Calculated properties

Within DFT (PBE), orthorhombic MgCdAl2In2S8 (#44) is found to have a ΔH_mix relative to MgCdIn4S8 (F-43m) and MgCdAl4S8 (F-43m) of 17.20 meV per atom.